{"compound": "alpha-aluminum oxide", "space_group": "R3̄c", "system": "vacancy-Mg pair (VO–MgAl), charge state +1", "method": "r²SCAN", "remark": "such values missed their lab check, which had only other elements", "initial-state Al 2p BE shift vs. pristine bulk (one atom, 2.4 Å from defect center) [eV]": 0.55, "initial-state Al 2p BE shift vs. pristine bulk (one atom, 2.8 Å from defect center) [eV]": 0.74, "initial-state Al 2p BE shift vs. pristine bulk (one atom, 2.9 Å from defect center) [eV]": 0.70, "initial-state Al 2p BE shift vs. pristine bulk (one atom, 3.1 Å from defect center) [eV]": 0.17}
{"compound": "wurtzite aluminum nitride", "space_group": "P6₃mc", "system": "O-Ga pair (ON–GaAl), charge state -1", "method": "r²SCAN", "remark": "such values missed their lab check, which had only other elements", "initial-state Al 2p BE shift vs. pristine bulk (one atom, 2.0 Å from defect center) [eV]": -0.15, "initial-state Al 2p BE shift vs. pristine bulk (one atom, 2.1 Å from defect center) [eV]": -0.14, "initial-state Al 2p BE shift vs. pristine bulk (one atom, 2.3 Å from defect center) [eV]": -0.33, "initial-state Al 2p BE shift vs. pristine bulk (one atom, 2.9 Å from defect center) [eV]": -0.46, "Al 2p core-electron binding energy shift ΔCEBE referenced to defect-free bulk (initial-state model, mean of 3 atoms at a distance of 4.0 Å from the defect centre) [eV]": -0.35, "Al 2p core-electron binding energy shift ΔCEBE referenced to defect-free bulk (initial-state model, mean of 2 atoms at a distance of 4.1 Å from the defect centre) [eV]": -0.64}